- TiMoSi2 in Cm, #8, no spin: DFT (r2SCAN) density ρ 5.78 g/cm3, cohesive energy 5.33 eV per atom, D(EF) 0.58 per eV per atom
- CrRh2Pt in P4/mmm: DFT (r2SCAN) density ρ 13.44 g/cm3, formation energy ΔEcp relative to the most competing phases 1 meV/atom, cohesive energy 5.25 eV per atom, D(EF) 1.00 per eV per atom
- In2SnO4 in Pbca: r2SCAN+rVV10 density ρ 6.64 g/cm3, formation energy ΔEcp relative to the most competing phases 49 meV/atom, cohesive energy 4.61 eV per atom
- V2MoS6 in C2/m, #12: r2SCAN+rVV10 density ρ 4.16 g/cm3, formation energy ΔEcp relative to the most competing phases 109 meV/atom, cohesive energy 4.74 eV per atom, D(EF) 0.38 per eV per atom
- PtOF2 in Cmmm, #65: r2SCAN+rVV10 density ρ 6.94 g/cm3, formation energy ΔEcp relative to the most competing phases 287 meV/atom, cohesive energy 3.56 eV per atom, D(EF) 0.70 per eV per atom
- weberite-type Ag2NiCrF7 in Imma, #74: r2SCAN+U density ρ 5.32 g/cm3, formation energy ΔEcp relative to the most competing phases 9 meV/atom
- Fe6Sn2C in P-3m1, #164: DFT (r2SCAN) density ρ 8.29 g/cm3, cohesive energy 4.53 eV per atom, D(EF) 0.61 per eV per atom
- Mn2Ru3Sn in P-3m1, #164: DFT (r2SCAN) density ρ 10.16 g/cm3, formation energy ΔEcp relative to the most competing phases 33 meV/atom, cohesive energy 4.92 eV per atom, D(EF) 0.70 per eV per atom
- Ag2SeO3 in P21/c, #14: r2SCAN+rVV10 density ρ 6.75 g/cm3, formation energy ΔEcp relative to the most competing phases -76 meV/atom, cohesive energy 3.52 eV per atom [experiment: density = 5.93 g/cm³ (298 K)]
- Y2Pt3Ge3 in Im-3m, #229: DFT (r2SCAN) density ρ 10.29 g/cm3, cohesive energy 5.58 eV per atom, D(EF) 0.176 per eV per atom
- FeMo3O6 in Iba2: r2SCAN+U density ρ 6.09 g/cm3, formation energy ΔEcp relative to the most competing phases 96 meV/atom
- GeTaN3 in Pmn21: DFT (r2SCAN) density ρ 8.01 g/cm3, formation energy ΔEcp relative to the most competing phases 61 meV/atom, cohesive energy 5.94 eV per atom
- SiTe3 in P41: DFT (r2SCAN) density ρ 4.90 g/cm3, formation energy ΔEcp relative to the most competing phases 1 meV/atom, cohesive energy 2.95 eV per atom
- Ca5CdNiSe7 in R3m, #160: DFT (r2SCAN) density ρ 4.54 g/cm3, formation energy ΔEcp relative to the most competing phases 76 meV/atom, cohesive energy 4.16 eV per atom
- full-Heusler Fe2TiGe in Fm-3m, #225: DFT (r2SCAN) density ρ 8.18 g/cm3, formation energy ΔEcp relative to the most competing phases 95 meV/atom, cohesive energy 4.76 eV per atom
- CrS in Cmcm, #63: DFT (r2SCAN) density ρ 4.00 g/cm3, formation energy ΔEcp relative to the most competing phases 72 meV/atom, cohesive energy 4.04 eV per atom [experiment: CrS (monoclinic, C2/c): density = 4.09 g/cm³ (theoretical density); CrS (phase not stated): cohesive energy = 824 kJ/mol (heats of formation)]
- InCrBr7 in P-1: r2SCAN+U+rVV10 density ρ 3.91 g/cm3, formation energy ΔEcp relative to the most competing phases 76 meV/atom
- Mo2SiO5 in R32, #155: DFT (r2SCAN) density ρ 5.24 g/cm3, formation energy ΔEcp relative to the most competing phases 40 meV/atom, cohesive energy 6.05 eV per atom
- FeCrO3 in C2/m, #12: r2SCAN+U density ρ 4.79 g/cm3, formation energy ΔEcp relative to the most competing phases 38 meV/atom [experiment: FeCrO3 (R-3c): density = 5 g/cm³]
- MnNi2Bi in Pmmn, #59: r2SCAN+rVV10 density ρ 9.21 g/cm3, formation energy ΔEcp relative to the most competing phases 69 meV/atom, cohesive energy 4.06 eV per atom, D(EF) 0.39 per eV per atom
- LiFeSe2 in I-42d, #122: r2SCAN+rVV10 density ρ 4.05 g/cm3, formation energy ΔEcp relative to the most competing phases 3 meV/atom, cohesive energy 3.75 eV per atom
- Li2LaFe4As4 in I4/mmm, #139: DFT (r2SCAN) density ρ 5.93 g/cm3, formation energy ΔEcp relative to the most competing phases 23 meV/atom, cohesive energy 3.98 eV per atom, D(EF) 0.19 per eV per atom
- GeB2Se5 in C2: r2SCAN+rVV10 density ρ 5.06 g/cm3, formation energy ΔEcp relative to the most competing phases 81 meV/atom, cohesive energy 3.93 eV per atom
- VMn7C2 in P4/mmm, #123: DFT (r2SCAN) density ρ 6.05 g/cm3, cohesive energy 4.37 eV per atom, D(EF) 0.352 per eV per atom